First-principles data

GeMgN2 (R3m), biaxial ε∥ = +1.5%, (0001) plane / vdW-DF-cx / E(ε) − E(0): 4.894 meV/atom / average in-plane stress (tensile positive): 4.160 GPa
hcp Cu, uniaxial strain ε = +2% along [11-20] / GFN1-xTB (tight binding) / E(ε) − E(0): 0.758 meV/atom / uniaxial tensile stress (negative in compression): 0.995 GPa
As3Ga2In3P2 (R3m), biaxial ε∥ = +1%, (0001) plane / WC / E(ε) − E(0): 1.941 meV/atom / average in-plane stress (tensile positive): 1.227 GPa
AlInO6Sc2 (R3), biaxial ε∥ = +1%, (0001) plane / DFT (PBEsol) (remark: doubtful: it includes the strain energy of another functional's geometry) / E(ε) − E(0): -2.216 meV/atom
spinel Ni2O4Zn, biaxial ε∥ = +2%, (111) plane / CHGNet 0.3.0 (machine-learned potential) / E(ε) − E(0): 2.120 meV/atom / average in-plane stress (tensile positive): 3.199 GPa
GeO6Si2 (C222), uniaxial strain ε = +1% along [010] / DFT (PBEsol) / E(ε) − E(0): 0.279 meV/atom / uniaxial tensile stress (negative in compression): 0.843 GPa
B2 NiAl (Pm-3m), +1.2% uniaxial strain along [001] / MACE-MPA-0 (machine-learned potential) / E(ε) − E(0): 0.449 meV/atom / uniaxial tensile stress (negative in compression): 0.973 GPa
TiMoCoAl (Pmmm), +1.5% biaxial strain in the (010) plane / EAM (force field) (remark: doubtful: it relaxed to a cell whose proportions differ from the given one's by over 8%) / E(ε) − E(0): 4.408 meV/atom / average in-plane stress (tensile positive): 2.945 GPa
Co3Cu4 (R-3m), biaxial ε∥ = +1%, (0001) plane / PET-OMat-S (machine-learned potential) / E(ε) − E(0): 2.367 meV/atom / average in-plane stress (tensile positive): 3.304 GPa
B2FeNi (P21/m), uniaxial strain ε = +0.75% along [100] / MACE-MPA-0 (machine-learned potential) / E(ε) − E(0): 0.433 meV/atom / uniaxial tensile stress (negative in compression): 2.304 GPa
Cu2CdGeTe4 (I-4), +0.75% biaxial strain in the (110) plane / DFT (PBE) / E(ε) − E(0): 0.807 meV/atom / average in-plane stress (tensile positive): 0.592 GPa
A15 AlNb3, biaxial ε∥ = +1%, (110) plane / DFT (r2SCAN) (remark: doubtful) / E(ε) − E(0): -1.723 meV/atom
GeSi3Sn (R3m), +2% (0001) biaxial strain, out-of-plane dimension fixed / GFN1-xTB (tight binding) / E(ε) − E(0): 8.237 meV/atom / average in-plane stress (tensile positive): 2.646 GPa
O2Ti (Fd-3m), uniaxially strained by -2.4% along [001], zero transverse strain / DFT (PBE) / E(ε) − E(0): 5.200 meV/atom / uniaxial tensile stress (negative in compression): -2.595 GPa
GaMn3N (Pm-3m), biaxial ε∥ = +1.5%, (001) plane / MACE-MPA-0 (machine-learned potential) / E(ε) − E(0): 3.741 meV/atom / average in-plane stress (tensile positive): 3.543 GPa
AlGa3N4 (P3m1), [0001], [1-100] shear strain component = +3.6% / GFN1-xTB (tight binding) / E(ε) − E(0): 2.155 meV/atom / shear stress: 1.492 GPa
MoS4Sn (P-6m2), biaxial ε∥ = -1.2%, (0001) plane / r2SCAN+rVV10 / E(ε) − E(0): 4.843 meV/atom / average in-plane stress (tensile positive): -3.180 GPa
hcp Ru (P63/mmc), biaxial ε∥ = +2.25%, (10-10) plane / GFN1-xTB (tight binding) / E(ε) − E(0): 20.69 meV/atom / average in-plane stress (tensile positive): 9.504 GPa
FeSi-type RuSi, uniaxial strain ε = -3% along [111] / vdW-DF-cx / E(ε) − E(0): 13.49 meV/atom / uniaxial tensile stress (negative in compression): -11.15 GPa
In3NP2 (Pm), -2.4% (001) biaxial strain, out-of-plane dimension fixed / PET-OMat-S (machine-learned potential) / E(ε) − E(0): 14.40 meV/atom / average in-plane stress (tensile positive): -4.485 GPa
SnPb2S3 (I4/mmm), -0.75% uniaxial strain along [001] / DFT (LDA) / E(ε) − E(0): 0.672 meV/atom / uniaxial tensile stress (negative in compression): -1.237 GPa
Hf2S2Se6TiZr (Cm), biaxial ε∥ = -0.75%, (100) plane / r2SCAN+D3(BJ) / E(ε) − E(0): 1.463 meV/atom / average in-plane stress (tensile positive): -1.167 GPa
rocksalt AsIn (Fm-3m), +1.6% (111) biaxial strain, out-of-plane dimension fixed / SevenNet-l3i5 (machine-learned potential) / E(ε) − E(0): 4.586 meV/atom / average in-plane stress (tensile positive): 1.855 GPa
Bi5SbTe9, sheet, -1% biaxial strain in its plane / DFT (PBEsol) / E(ε) − E(0): 1.513 meV/atom / average in-plane stress (tensile positive): -0.745 N/m